- gas-phase reaction Sn(dmap)2 + H2O → Sn(OH)(dmap) + Hdmap, dmap: 1-dimethylamino-2-propoxo: ωB97M(2)//PBE0-D3(BJ) (remark: not checked against measurements) reaction enthalpy at 298 K 46.8 kJ/mol
- a-Ta2O5 slab with 4.7 surface OH per nm², reaction C4H10O3P* + H2O → BuPO3H2 + OH* at a full inhibitor layer of butylphosphonic acid (bound by BuPO3H2 + OH* → PC4H10O3* + H2O; 4.7 per nm²), A = 1.27 nm² per cell: optB88-vdW//r2SCAN+rVV10 (remark: r2SCAN+rVV10 missed its lab check on layers' densities and losses; one patch of a glass that a learned potential made; the reference surface relaxed to a lower form; the slab has a lower form) reaction energy (from the separated reactants to the adsorbed products) -0.33 eV, reaction energy (from the separated reactants to the separated products) 1.47 eV, desorption energy of the gaseous product 1.81 eV
- gas-phase reaction IrCl(cod) → Ir(cod) + Cl, cod: 1,5-cyclooctadiene: ωB97M(2)//PBE0-D3(BJ) (remark: not checked against measurements) bond dissociation enthalpy at 298 K 460.9 kJ/mol
- amorphous In-Ga-Zn oxide (In:Ga:Zn = 2:3:1), O atom (bonded to 1 In and 2 Ga; 2.37 Å from the defect) at an O vacancy (charge +2; the missing O was bonded to 1 In and 2 Ga; nearest metals In at 2.1 Å, Ga at 2.3 Å, Ga at 2.5 Å, Ga at 2.6 Å and Ga at 3.5 Å): LAK on r2SCAN geometries (remark: such values missed their lab check; a learned potential made the glass) quadrupole coupling C_Q of ¹⁷O 5.27 MHz